Calculated properties

Within TASK, an O vacancy near the interface between amorphous Al2O3 and monolayer WSe2, Al2O3 on top (1.7 Å into the amorphous Al2O3 from interface 1) (remark: one site in one model; shallow levels aren't counted; a lower structure may be missing) is found to have a thermodynamically stable charge state for a Fermi energy at the VBM of single-layer WSe2 of 2 e and a thermodynamically stable charge state q at E_F = E_c of monolayer WSe2 of 0.00 e.